Calculated properties

Q: What does HSE06+D3 give for monoclinic GaBrI₂ (Cm, No. 8) (on the lattice of AlBrI2) (remark: without LO-TO splitting)?
A: The top zone-centre optical mode is 303 cm-1.

Task: estimate the LAK result for ilmenite-type zinc metatitanate.
Answer: V/N 10.7 Å³ per atom

Q: What does HSE12 give for Mg2CdNd (Fm-3m)?
A: The Hill shear modulus is 24.34 GPa, the Young's modulus (Voigt–Reuss–Hill average) is 67.49 GPa, the elastic tensor component C11 is 120.5 GPa, the elastic tensor component C12 is 88.20 GPa, the elastic tensor component C44 is 32.03 GPa and the maximum phonon frequency at Γ (simulation cell) is 214.2 cm-1.

Q: What does HSE give for cubic Co₃Si (Pm3̄m, No. 221) (-0.75% biaxial strain in the (111) plane)?
A: The min. optical phonon freq. at Γ (imag. as negative) is 188.8 cm-1.

Q: What does r²SCAN give for tetragonal MgNi₂Al (P4/mmm, No. 123)?
A: The calculated density is 5.499 g/cm3, the mean NN distance is 2.504 Å, the a-axis length is 2.860 Å, the cell parameter along the c axis is 6.226 Å and the average Ni-site bond length (13 nearest neighbors) is 2.666 Å.

Q: What does rMS-RPBEl give for trigonal ZrV₂S₃Se₃ (P3m1, No. 156) (remark: doubtful: it includes the strain energy of another functional's geometry)?
A: The enthalpy of formation is -0.91 eV/atom.

Q: What does r²SCAN give for trigonal Ca₂MgSe₃ (P3̄m1, No. 164)?
A: The hole eff. mass (directional harmonic avg.) is 0.448 m_0, the Hill shear modulus is 36.07 GPa, the Young's modulus (Voigt–Reuss–Hill average) is 89.18 GPa, the elastic tensor component C11 is 100.9 GPa and the elastic tensor component C12 is 33.45 GPa.

Task: estimate the HISS result for NiCo5 (P2/m) (remark: doubtful: the cell isn't fully relaxed).
Answer: V/N 12.1 Å³ per atom